Computed values

1. α-Al₂O₃(0001) slab with a fluorinated surface holding 15.3 F per nm², reaction Al* + 3 F* + 2 THF(g) → Al vacancy + AlF3(THF)2(g) at a top Al atom (originally bonded to 3 O and 3 F), cell area 1.37 nm²: rev-vdW-DF2//r²SCAN+rVV10 (remark: not checked against measurements) net reaction energy per atom removed 1.75 eV
2. ScF₃(100), fivefold site, reaction Sc* + 3 F* + CH3OH(g) → Sc vacancy + ScF2(OCH3)(g) + HF(g) at a top Sc atom (originally bonded to 5 F), cell area 1.62 nm²: RPBE//r²SCAN+rVV10 (remark: r2SCAN+rVV10 missed its lab check on which materials etch; the vacancy's form may be peculiar to r2SCAN+rVV10) net reaction energy per atom removed 5.16 eV
3. InF3(01-12), reaction In* + 3 F* + 3 HNMe2(g) → In vacancy + In(NMe2)3(g) + 3 HF(g) at a top In atom (originally bonded to 6 F), 1.17 nm² cell: r²SCAN+rVV10 (remark: this method missed its lab check on which materials etch) net reaction energy per atom removed 6.88 eV
4. fluorinated (010)-oriented beta-phase Ga₂O₃, fluorine areal density 11.6×10¹⁴ cm⁻², reaction Ga* + 3 F* + 3 HBr(g) → Ga vacancy + GaBr3(g) + 3 HF(g) at a top Ga atom (originally bonded to 3 F and 2 O), cell area 1.37 nm²: r²SCAN+rVV10 (remark: this method missed its lab check on which materials etch; the surface is metastable, as it has a lower form) net reaction energy per atom removed 3.41 eV
5. bulk crystalline LaF₃ (P-3c1), etch reaction LaF3(s) + 2 THF(g) → LaF3(THF)2(g): HSE06-D3(BJ)//r²SCAN+rVV10 (remark: only r2SCAN+rVV10 has a lab check's verdict) net reaction energy per atom removed 2.55 eV
6. fluorinated bixbyite Y2O3(111), with 3.1 F per nm², reaction Y* + 3 F* + 3 CH4(g) → Y vacancy + Y(CH3)3(g) + 3 HF(g) at a top Y atom (originally bonded to 3 O and 3 F), 1.94 nm² cell: r²SCAN+rVV10 (remark: this method missed its lab check on which materials etch) net reaction energy per atom removed 17.04 eV
7. α-AlF3(01-12) at its fivefold site, reaction Al* + 3 F* + 3 HNMe2(g) → Al vacancy + Al(NMe2)3(g) + 3 HF(g) at a top Al atom (originally bonded to 5 F), 1.92 nm² cell: r²SCAN+rVV10 (remark: this method missed its lab check on which materials etch) net reaction energy per atom removed 8.87 eV
8. HfF₄(100) facet, reaction Hf* + 4 F* + CH3SH(g) → Hf vacancy + HfF3(SCH3)(g) + HF(g) at a top Hf atom (originally bonded to 6 F), cell area 1.52 nm²: rev-vdW-DF2//r²SCAN+rVV10 (remark: r2SCAN+rVV10 missed its lab check on which materials etch) net reaction energy per atom removed 3.62 eV
9. amorphous form of GaF₃, reaction Ga* + 3 F* + 3 HCl(g) → Ga vacancy + GaCl3(g) + 3 HF(g) at a top Ga atom (originally bonded to 5 F), cell area 1.39 nm²: r²SCAN+rVV10 (remark: this method missed its lab check on which materials etch; one site of one small amorphous model) net reaction energy per atom removed 1.96 eV
10. fluorinated rutile SnO₂ (110) facet with 9.3 × 10¹⁴ F atoms/cm², reaction Sn* + 4 F* + 2 SiCl4(g) → Sn vacancy + SnF2Cl2(g) + 2 SiFCl3(g) at a top Sn atom (originally bonded to 5 O and 1 F), cell area 1.29 nm²: ωB97M-V//r²SCAN+rVV10 (remark: r2SCAN+rVV10 missed its lab check on which materials etch; sensitive to the slab's thickness) net reaction energy per atom removed 4.10 eV
11. a-HfO₂ with 6.7 F/nm², reaction Hf* + 4 F* + Hacac(g) → Hf vacancy + HfF3(acac)(g) + HF(g) at a top Hf atom (originally bonded to 5 F and 1 O), cell area 1.19 nm²: ωB97M-V//r²SCAN+rVV10 (remark: r2SCAN+rVV10 missed its lab check on which materials etch; one patch of a glass that a learned potential made; the surface is metastable, as it has a lower form) net reaction energy per atom removed 4.11 eV
12. YF₃(010) facet, reaction Y* + 3 F* + 2 Ga(NMe2)3(g) → Y vacancy + YF(NMe2)2(g) + 2 GaF(NMe2)2(g) at a top Y atom (originally bonded to 8 F), cell area 1.66 nm²: HSE06-D3(BJ)//r²SCAN+rVV10 (remark: r2SCAN+rVV10 missed its lab check on which materials etch) net reaction energy per atom removed 7.33 eV